DFT results

compound  system  functional  remark  minimum He ion energy to give the threshold recoil [eV]  minimum Ne ion energy to give the threshold recoil [eV]  minimum Ar ion energy to give the threshold recoil [eV]  minimum Kr ion energy to give the threshold recoil [eV]  minimum Xe ion energy to give the threshold recoil [eV]  minimum electron energy to give the threshold recoil [keV]
initially bare Cu(111), then modified (added H: 1.5 per nm²)  recoil ejection of H from the surface, kick along the outward normal to the H atom, which has 3 H-Cu bonds to the surface and is outermost, 0.66 nm² cell at 0 K  r2SCAN molecular dynamics  this method missed its lab check on differences between elements' cohesive energies; from the kinematics of one elastic head-on hit from behind, so not a sputtering threshold  4.13  14.6  27.6  56.5  87.8  1.22
H-terminated 4H-SiC(0001) with one H bonded to every topmost Si  recoil ejection of H from the surface, outward normal impulse on an outermost hydrogen atom bound to 1 surface silicon atom, 0.98 nm² simulation cell at 0 K  r2SCAN molecular dynamics  not checked against measurements; from the kinematics of one elastic head-on hit from behind, so not a sputtering threshold  6.17  21.9  41.3  84.5  131  1.82
bare monoclinic HfO2(-111)  recoil ejection of Hf from the surface, kick 25° from the outward normal at a random open azimuth to the Hf atom, which has 6 Hf-O bonds to the surface and lies 0.91 Å below the highest atom, 1.31 nm² cell at 0 K  r2SCAN molecular dynamics  not checked against measurements; may be off, as the trajectory didn't conserve energy well; from the kinematics of one elastic head-on hit from behind, so not a sputtering threshold  328  77.1  47.1  32.4  28.8  1100